Computed values

crystal & system & method & remark & net Ir growth per cycle (100 °C) [atoms/nm²] \\
\hline
thermal ALD of iridium films on Ir(211) from IrF6, with CH3OH as the second reactant & doses: 10 Pa for 2 s then 100 Pa for 10 s, with 5 s purges & a mean-field microkinetic model on rev-vdW-DF2 (worse than guessing on published processes) & this model missed its lab check; every site acts as a step edge in the model; whether it grows is reversed if a metal atom can join or leave the film with one halogen; by-products leave only because the model's crowding weakens their binding; self-limited growth, with solid C favoured & 0.17 \\